{"compound": "Ti2TaW3(11-20) slab", "space_group": "No. 156", "system": "slab thickness = 6.7 Å", "method": "r2SCAN", "surface energy γ [J m-2]": 2.80}
{"compound": "ordered AlP0.2As0.8(11-20) slab", "space_group": "No. 160", "system": "slab thickness = 8.0 Å", "method": "PET-MAD-S 1.6 (machine-learned potential)", "surface energy γ [J m-2]": 0.85}
{"compound": "Ni3Sn4(001) slab", "space_group": "No. 12", "system": "slab thickness = 10.0 Å", "method": "LDA", "remark": "doubtful: it includes the strain energy of another functional's geometry", "surface energy γ [J m-2]": 1.32}
{"compound": "WC-type NbN", "space_group": "P-6m2", "system": "(11-20) surface, 8.8 Å film", "method": "r²SCAN+rVV10", "surface energy γ [J m-2]": 3.54}
{"compound": "TiMoCoAu", "space_group": "P4mm", "system": "(110) surface, 6.7 Å film", "method": "SevenNet-l3i5 (machine-learned potential)", "surface energy γ [J m-2]": 1.59}
{"compound": "Na4IrO4", "space_group": "I4/m", "system": "(001) surface, 7.1 Å film", "method": "SevenNet-0 (machine-learned potential)", "surface energy γ [J m-2]": 0.37}
{"compound": "Al2PAs", "space_group": "R3m", "system": "(11-20) surface, 5.9 Å film", "method": "RPBE", "remark": "doubtful: it includes the strain energy of another functional's geometry", "surface energy γ [J m-2]": 0.72}
{"compound": "GeSnC2", "space_group": "R3m", "system": "(11-20) surface, 3.4 Å film", "method": "PET-OMat-S (machine-learned potential)", "surface energy γ [J m-2]": 0.69}
{"compound": "quartz-type GeO2(0001) slab", "system": "slab thickness = 5.8 Å", "method": "LDA", "remark": "doubtful: it includes the strain energy of another functional's geometry", "surface energy γ [J m-2]": 1.89}
{"compound": "TiNbN2(001) slab", "space_group": "No. 141", "system": "slab thickness = 4.3 Å", "method": "LDA", "remark": "doubtful: it includes the strain energy of another functional's geometry", "surface energy γ [J m-2]": 1.82}
{"compound": "Cu2GaBS4", "space_group": "I-4", "system": "(100) surface, 5.1 Å film", "method": "PET-MAD-S 1.6 (machine-learned potential)", "surface energy γ [J m-2]": 0.84}
{"compound": "Al2NP(11-20) slab", "space_group": "No. 156", "system": "slab thickness = 10.5 Å", "method": "PET-OMat-S (machine-learned potential)", "surface energy γ [J m-2]": 0.21}